Task: estimate the PET-OMAD, anharmonic (SCPH) (on a structure that the potential relaxed and DFT didn't) result for NaAg₂SbCl₆ (space group R3̄) (temperature: 300).
Answer: MLIP-based SCPH lowest static phonon frequency of the superlattice at 300 K 5 cm⁻¹, static ω of the softest cell-doubling phonon (T = 300 K, SCPH, ML potential) 5 cm⁻¹, anharmonicity metric σ_A (MLFF-based SCPH, T = 300 K) 0.50 and SCPH phonon free energy at 300 K using a machine learning interatomic potential -60.0 meV/atom

Task: estimate the PET-OMat, anharmonic (SCPH), on a structure that the potential relaxed and DFT didn't result for KIrTe₂ (space group R3̄m) (temperature: 300).
Answer: MLIP-based SCPH lowest static phonon frequency of the superlattice at 300 K 21 cm⁻¹, static ω of the softest cell-doubling phonon (T = 300 K, SCPH, ML potential) 21 cm⁻¹, static SCPH frequency of the lowest zone-center optical mode (when polar) at 300 K using an MLIP 75 cm⁻¹, anharmonicity metric σ_A (MLFF-based SCPH, T = 300 K) 0.20, SCPH phonon free energy at 300 K using a machine learning interatomic potential -47.4 meV/atom and dynamical stabilization temperature (SCPH, machine-learned potential) 0.0 K

Q: What does PET-OMAD, anharmonic (SCPH) (on a structure that the potential relaxed and DFT didn't) give for PbSnGe₂Te₄ (space group R3m) (temperature: 300)?
A: The MLIP-based SCPH lowest static phonon frequency of the superlattice at 300 K is 25 cm⁻¹, the static ω of the softest cell-doubling phonon (T = 300 K, SCPH, ML potential) is 25 cm⁻¹, the static SCPH frequency of the lowest zone-center optical mode (when polar) at 300 K using an MLIP is 35 cm⁻¹, the anharmonicity metric σ_A (MLFF-based SCPH, T = 300 K) is 0.42, the SCPH phonon free energy at 300 K using a machine learning interatomic potential is -74.9 meV/atom and the dynamical stabilization temperature (SCPH, machine-learned potential) is 0.0 K.

Task: estimate the PET-OMAD, anharmonic (SCPH) (on a structure that the potential relaxed and DFT didn't) result for CsKNaBi (space group F4̄3m) (temperature: 300).
Answer: MLIP-based SCPH lowest static phonon frequency of the superlattice at 300 K 11 cm⁻¹, static ω of the softest cell-doubling phonon (T = 300 K, SCPH, ML potential) 16 cm⁻¹, static SCPH frequency of the lowest zone-center optical mode (when polar) at 300 K using an MLIP 55 cm⁻¹, anharmonicity metric σ_A (MLFF-based SCPH, T = 300 K) 0.39, SCPH phonon free energy at 300 K using a machine learning interatomic potential -94.2 meV/atom and dynamical stabilization temperature (SCPH, machine-learned potential) 0.0 K